DFT results

HSE06 hybrid DFT gives Pr2Ti2O7 [Fd-3m] a theoretical density of 5.87 g/cm^3 and a signed distance to the hull of all other phases (positive above) of 55 meV/atom.
r2SCAN meta-GGA predicts that Al<sub>3</sub>C<sub>3</sub>Lu [P6<sub>3</sub>/mmc, No. 194] has a theoretical density of 5.71 g/cm^3, a signed distance to the hull of all other phases (positive above) of -85 meV/atom and a cohesive energy (E<sub>coh</sub>) of 5.89 eV atom⁻¹.
r2SCAN meta-GGA gives Rh3Sn4 [Pnma] a theoretical density of 9.56 g/cm^3, a signed distance to the hull of all other phases (positive above) of 75 meV/atom, a cohesive energy (E<sub>coh</sub>) of 4.58 eV atom⁻¹ and a density of states at the Fermi energy of 0.19 per eV per atom.
r2SCAN+rVV10 predicts that AlCuMg<sub>2</sub>Te<sub>4</sub> [I-42m, No. 121] has a theoretical density of 4.48 g/cm^3, a signed distance to the hull of all other phases (positive above) of 26 meV/atom and a cohesive energy (E<sub>coh</sub>) of 3.38 eV atom⁻¹.
r2SCAN meta-GGA gives DyPd4P2 [P42/mnm] a theoretical density of 9.70 g/cm^3, a signed distance to the hull of all other phases (positive above) of 19 meV/atom and a density of states at the Fermi energy of 0.65 per eV per atom.
r2SCAN meta-GGA gives Sr3Mg16 [P63/mmc] a theoretical density of 2.12 g/cm^3, a signed distance to the hull of all other phases (positive above) of 4 meV/atom, a cohesive energy (E<sub>coh</sub>) of 1.79 eV atom⁻¹ and a density of states at the Fermi energy of 0.39 per eV per atom.
r2SCAN+rVV10 predicts that Hf4SiC2 [Cmcm] has a theoretical density of 11.87 g/cm^3, a signed distance to the hull of all other phases (positive above) of 67 meV/atom, a cohesive energy (E<sub>coh</sub>) of 7.63 eV atom⁻¹ and a density of states at the Fermi energy of 0.33 per eV per atom.
r2SCAN meta-GGA gives AgCd<sub>2</sub>GaS<sub>4</sub> [I-42m, No. 121] a theoretical density of 4.70 g/cm^3, a signed distance to the hull of all other phases (positive above) of 1 meV/atom and a cohesive energy (E<sub>coh</sub>) of 3.17 eV atom⁻¹. In the lab, AgCd2GaS4 (orthorhombic, Pmn21) shows a density of 4.7557 g/cm³ (X-ray density).
r2SCAN meta-GGA gives CuSn4S8 [F-43m] a theoretical density of 4.56 g/cm^3, a signed distance to the hull of all other phases (positive above) of 22 meV/atom, a cohesive energy (E<sub>coh</sub>) of 3.58 eV atom⁻¹ and a density of states at the Fermi energy of 0.23 per eV per atom.
r2SCAN meta-GGA gives La3Sn [Pm-3m] a theoretical density of 6.91 g/cm^3, a signed distance to the hull of all other phases (positive above) of -2 meV/atom, a cohesive energy (E<sub>coh</sub>) of 4.32 eV atom⁻¹ and a density of states at the Fermi energy of 1.24 per eV per atom.
r2SCAN+rVV10 gives CaMgS<sub>2</sub> [R-3m, No. 166] a theoretical density of 2.67 g/cm^3, a signed distance to the hull of all other phases (positive above) of 28 meV/atom and a cohesive energy (E<sub>coh</sub>) of 4.61 eV atom⁻¹.
r2SCAN+rVV10 gives Sc2SiTe [I41/amd] a theoretical density of 4.44 g/cm^3, a cohesive energy (E<sub>coh</sub>) of 4.97 eV atom⁻¹ and a density of states at the Fermi energy of 0.158 per eV per atom.